Formula & Space group & Case & Method & Remark & Result \\
\hline
2H-aluminum nitride & - & B–B complex (B_Al–B_Al), charge -1, spin 1/2, about C1 symmetry, nucleus: Al with 4 N at 1.88 to 2.01 Å, 3.18 Å from the atom with the most spin & HSE06 & this charge is never the stable one & ²⁷Al CQ 8.19 MHz; electric field gradient asymmetry parameter 0.31; integrated spin magnetization in the atom's Voronoi volume 0.021 electrons; l = 0 projected spin population in the atom's PAW sphere 0.009 electrons; l = 1 component of the spin population in the atom's PAW sphere 0.007 electrons; integrated d spin density inside the atomic PAW sphere 0.001 electrons \\
α-Al2O3 & R-3c & Pb on Al's site, charge 0, spin 1/2, about C3 symmetry, nucleus: Al with 6 O at 1.81 to 1.99 Å, 3.17 Å from the atom with the most spin, mean of 3 alike & HSE06 & - & ²⁷Al CQ -4.18 MHz; electric field gradient asymmetry parameter 0.86; integrated spin magnetization in the atom's Voronoi volume -0.001 electrons; l = 0 projected spin population in the atom's PAW sphere -0.001 electrons \\